Computed values

Task: estimate the HSE06 hybrid DFT result for the C interstitial at SiO2/4H-SiC interfaces on the two polar faces (depth 0.5 Å in 4H-SiC, interface 1, (0001) Si-face 4H-SiC against SiO2, 2 C + 1 Si coordinated (charge +2), 1 C + 3 Si coordinated (charge -2)) (remark: one site in one model; this method missed its lab check).
Answer: C-13 Fermi-contact coupling constant of the atom with the highest spin density, charge state 0 35.0 MHz